Computed values

We ran r2SCAN on a (010)-oriented surface of monoclinic NbHf₅C₆ in C2/m, no. 12 (14.7 Å thick film) and found that its calculated band-gap energy is 0.00 eV. When a (10-10) film of NbN (about 10 Å thick, with Hf for the outermost Nb) is calculated with HSE06, the calculated band-gap energy is 0.00 eV.